formula	space group	method	effective mass of electrons [m_0]
Bi3GaSb2O11	Pc, monoclinic	DFT-r2SCAN	2.90
Rb2NaInH6	Fm-3m, cubic	DFT-r2SCAN	0.36
Y3NCl6	P-1, triclinic	DFT-r2SCAN	3.90
BaInCl3	P2_1/m, monoclinic	r2SCAN+rVV10	1.90
CaY2IrO6	P2_1/c, monoclinic	DFT-r2SCAN	12.00
Cs2Ag2CaBr6	C2/m, monoclinic	r2SCAN+rVV10	0.40
C24H16Mo3N4O9	C2	r2SCAN+rVV10	26.00
Li5MnO4	P-1	r2SCAN+U	3.70
Ba2PtO4	I4_1/acd, tetragonal	DFT-r2SCAN	2.20
Ba8Te4Se3S	R-3m, rhombohedral	r2SCAN+rVV10	0.42
Ca3Se2S	P-3m1, trigonal	r2SCAN+rVV10	0.41
Cs3Tm3NpS8	R-3m, rhombohedral	r2SCAN+rVV10	4.40
RbLi2ScBr6	R-3, rhombohedral	r2SCAN+rVV10	7.70
PrY3V4O16	C222	DFT-r2SCAN	1.20
Cs2FeMoS4	Fddd, orthorhombic	r2SCAN+rVV10	2.10
RbIrTe2	R-3m, rhombohedral	r2SCAN+rVV10	0.27
Ag3F4	I-42d, tetragonal	DFT-r2SCAN	6.30
RbKMoSe4	P21/m	r2SCAN+rVV10	1.80
InThNS2	P4/nmm	DFT-r2SCAN	0.91
Y2Ag2TeSe3	Cm, monoclinic	r2SCAN+rVV10	0.49
CsTl2V3F12	R-3m, rhombohedral	r2SCAN+U	9.40
BaMn2O(PO4)2	C2, monoclinic	r2SCAN+U	49.00
NiMnCl4	P2/m, monoclinic	r2SCAN+U+rVV10	5.40
La2NiRuO6	P21/c	r2SCAN+U	2.20